Calculated properties

| compound | system | method | remark | log10 of the uptake rate on Cu(111) over that on SiOCH (150 °C) | log10 of the uptake rate on Cu(111) over that on SiOCH (250 °C) | log10 of the uptake rate on Cu(111) over that on SiOCH (350 °C) |
|---|---|---|---|---|---|---|
| bare Cu(111) vs. methylated amorphous SiO2 standing in for SiOCH, σ(Si-CH3) = 2.8 nm⁻², σ(OH) = 1.4 nm⁻² | initial uptake of bis(cyclopentadienyl)ruthenium after the inhibitor bis(dimethylamino)dimethylsilane (100 Pa; a layer with a one-molecule gap in each cell wherever it stays, which leaves SiOCH with none), precursor pressure at the surface 10 Pa | transition-state theory on optB88-vdW//r2SCAN+rVV10 (no better than guessing on published processes) | r2SCAN+rVV10 missed its lab check on sticking probabilities; first steps on ideal surfaces, not a film's selectivity; one patch of a glass that a learned potential made; the slab may have a lower form; this approach missed its lab check on selectivity; uptake on Cu(111) may be too high; uptake on SiOCH may be too low | 11.2 | 8.3 | 6.5 |